crystal & symmetry & functional & result \\
\hline
Al7As2P4Sb & R3m, No. 160 & PBEsol & shear modulus (Hill average) 38.69 GPa; Young's modulus (Hill average) 99.11 GPa; elastic constant C11 132.1 GPa; elastic constant C12 49.86 GPa; elastic constant C13 41.55 GPa; elastic constant C33 148.3 GPa \\
zinc tin oxide (Zn2Sn3O8) & C2/m, No. 12 & r²SCAN & mean distance from Zn to its 5 nearest neighbours 2.114 Å \\
ScAgAl intermetallic & Amm2, No. 38 & PET-OMat-S (machine-learned potential) & elastic Debye temperature 358.9 K \\
calcium copper arsenide (CaCu4As2) & R-3m, No. 166 & HSE06 & lowest optical phonon at the zone centre (negative if imaginary) 67.70 cm⁻¹ \\